[HSE06] ZnCdTe₂ (space group Pmm2), -1% biaxial strain in the (001) plane: longest center-to-vertex distance in the Te coordination polyhedron = 2.818 angstrom, (001) out-of-plane strain = 1.157 %